Formula, System, Method, Remark, Result
gas-phase dissociative ionization e⁻ + Ta(NEt)Br3 → Ta(NEt)Br2⁺ + Br + 2 e⁻, -, B2GP-PLYP-D3(BJ)//ωB97X-D3(BJ), not checked against measurements, reaction threshold energy from thermochemistry at 0 K 11.87 eV
"loss of one H atom from adsorbed CH2CHCHCHCCH to the surface, forming CHCHCHCHCCH* and H*, on Al-terminated CuAl2(001) (θ phase)", -, rev-vdW-DF2, not checked against measurements, "surface reaction energy ΔE, each adsorbate in its own cell -0.03 eV"
H3PO4-assisted Ge-Si hydrolysis step in aqueous etching of SiGe (modeled by the GeH2(SiH3)-SiH3 cluster), "3 further explicit waters, etchant at 1 mol/L, direct path with no adduct", PBE0-D3(BJ)/SMD//B3LYP-D4, this method missed its lab check, "relative Gibbs energy of the pre-reactive complex (25 °C, separated reactants as zero) 30.1 kJ/mol; transition-state free energy relative to infinitely separated reactants at 25 °C (Ge–O bond forms as Ge–Si bond breaks, with H transfer) 201.9 kJ/mol; ΔGPC relative to isolated reactants (T = 25 °C) 42.0 kJ/mol"
otherwise H-covered Si(110), "reaction SiH4(g) → SiH3* + H* (dissociative adsorption) at two top atoms that surface each other across a trough (bare Si and bare Si), 1.25 nm² cell", r²SCAN+rVV10, -, transition-state interatomic distance of the Si–Si bond made in the reaction 2.98 Å; TS distance between the H and Si atoms that become bonded 2.18 Å; transition-state interatomic distance of the Si–H bond broken in the reaction 1.57 Å; lower bound on the imaginary vibrational wavenumber of the transition state 398 1/cm